With r2SCAN+rVV10, we obtain for Ac3GeTe2I (#98) a formation energy from the elements of -1.53 eV/atom.

Calculations on Sc2Fe (#2) with r2SCAN yield a formation energy from the elements of 0.03 eV/atom.

Calculations on Ta6NbPdSe (#129) with r2SCAN+rVV10 yield a formation energy from the elements of -0.27 eV/atom.

With r2SCAN, we obtain for BaPd2Si2 (#139) a formation energy from the elements of -0.68 eV/atom.

With r2SCAN+rVV10, we obtain for ZnGa6SnAs8 (#216) a formation energy from the elements of -0.38 eV/atom.

Calculations on Sc2Te2Se (#44) with r2SCAN+rVV10 yield a formation energy from the elements of -1.56 eV/atom.

With vdW-DF3-opt2, we obtain for WMoS4 (Pm) a formation energy from the elements of -0.94 eV/atom.

Calculations on Na4Mg4CoBi3 (#12) with r2SCAN yield a formation energy from the elements of -0.20 eV/atom.

With r2SCAN, we obtain for Mg2B3C3 (P63/mcm) a formation energy from the elements of -0.14 eV/atom.

With r2SCAN, we obtain for Ce7In3O2 (#139) a formation energy from the elements of -1.31 eV/atom.

With r2SCAN, we obtain for CuZn4S4F (P213) a formation energy from the elements of -1.01 eV/atom.

Calculations on HfSiTe (#129) with r2SCAN yield a formation energy from the elements of -0.79 eV/atom.

Calculations on ordered NiSn0.5Ge0.5 (#59) with r2SCAN yield a formation energy from the elements of -0.22 eV/atom.

Calculations on CaCdO2 (#141) with HSE06 yield a formation energy from the elements of -2.04 eV/atom.

Calculations on ThTe4 (#125) with r2SCAN+rVV10 yield a formation energy from the elements of -0.85 eV/atom.

With r2SCAN, we obtain for Zr2MnGe2 (#127) a formation energy from the elements of -0.70 eV/atom.

With r2SCAN, we obtain for tetragonal FeCr2O4 a formation energy from the elements of -2.14 eV/atom. In the lab, FeCr2O4 (chromite, Fd-3m) shows a formation enthalpy of -1444.7 kJ/mol (298 K).

Calculations on AgBi2O4 (#130) with r2SCAN yield a formation energy from the elements of -0.95 eV/atom.

With r2SCAN+rVV10, we obtain for In3GaGeTe4 (Pa-3) a formation energy from the elements of -0.31 eV/atom.

With r2SCAN+rVV10, we obtain for NaBiTeS (#129) a formation energy from the elements of -0.70 eV/atom.

Calculations on Ti8W17Al7 (Fm-3m) with r2SCAN yield a formation energy from the elements of -0.08 eV/atom.

With PBEsol, we obtain for ScWC (Imma) a formation energy from the elements of -0.32 eV/atom.

Calculations on ScCoRu (#91) with r2SCAN yield a formation energy from the elements of -0.36 eV/atom.

With optB86b-vdW, we obtain for NaLiMgTe2 (P3m1) a formation energy from the elements of -0.98 eV/atom.